First-principles data

- LiCs$_{2}$Sb (space group #63), (010) surface, thickness t = 17.5 Å: rev-vdW-DF2 (remark: doubtful: it includes the strain energy of another functional's geometry) surface formation energy 0.44 J/m²
- RuThSi$_{3}$ (space group #107), (100) surface, thickness t = 4.2 Å: PBEsol surface formation energy 1.69 J/m²
- AlZn$_{2}$CaSi (space group #44), (100) surface, thickness t = 12.0 Å: PBEsol surface formation energy 1.10 J/m²
- praseodymium oxytelluride (space group #139), (100) surface, thickness t = 5.9 Å: MACE-MPA-0 (machine-learned potential) surface formation energy 1.16 J/m²
- Au$_{5}$Ta (space group #38), (010) surface, thickness t = 8.4 Å: LDA (remark: doubtful: it includes the strain energy of another functional's geometry) surface formation energy 1.96 J/m²
- Au$_{4}$Ca$_{5}$Ge (space group #123), (110) surface, thickness t = 5.0 Å: HISS (remark: doubtful: it includes the strain energy of another functional's geometry) surface formation energy 0.60 J/m²
- Sn$_{2}$In$_{2}$Ag (space group #107), (110) surface, thickness t = 11.5 Å: LDA (remark: doubtful: it includes the strain energy of another functional's geometry) surface formation energy 0.55 J/m²
- PdHf$_{2}$Ge$_{2}$ (space group #127), (100) surface, thickness t = 9.8 Å: mBEEF (remark: doubtful: it includes the strain energy of another functional's geometry) surface formation energy 1.86 J/m²